Formula & System & Method & Zero-point-energy contribution to the activation barrier [eV] & ZPE(separated products) − ZPE(reactants) [eV] \\
\hline
Cu(111) with 1.1 H per nm² on its terrace & etch step *Cu + *H → CuH(g) (the Cu is an adatom, and takes H from the terrace), 0.88 nm² cell & r2SCAN+rVV10 & -0.04 & -0.07 \\